Calculated properties

Task: estimate the HSE06 result for H interstitial (H_i) near the interface, o-Hf0.5Zr0.5O2(100) on a-SiO2 (on the a-SiO2 side, 2.7 Å from interface 2, bonds: 1 O at charge +1, 1 Si and 1 Zr at charge -1) (remark: one site in one model; one charge is only metastable; its depth differs with its charge; this method missed its lab check).
Answer: position of the +1/0 level above the valence-band top of orthorhombic Hf0.5Zr0.5O2 6.69 eV, transition level below conduction band of orthorhombic Hf0.5Zr0.5O2 (+1/0) -1.12 eV, E_t − E_v (+1/0), a-SiO2 7.21 eV and trap level (+1/0) below E_C of a-SiO2 0.26 eV